LAK gives TaRu3 in P63/mmc a calculated band gap of 0.00 eV.
OFR2 predicts that YMn2Ga2C (yttrium manganese gallium carbide) in P4/mmm, #123 (under uniaxial strain of -3% in the [100] direction) has a calculated band gap of 0.00 eV.